{"formula": "P4mm-phase BaTiO3 in bulk form", "case": "at -0.6% biaxial strain in its (001) plane", "xc": "r2SCAN+rVV10", "remark": "not checked against measurements", "edge a of its 5-atom cell [Å]": 3.941, "edge b of its 5-atom cell [Å]": 3.941, "edge c of its 5-atom cell [Å]": 4.094}